Computed values

* CN2Re5 (space group P-6m2): r²SCAN formation energy 0.12 eV per atom
* AuIn3As2Te2 (space group P-4m2): r2SCAN+rVV10 formation energy -0.29 eV per atom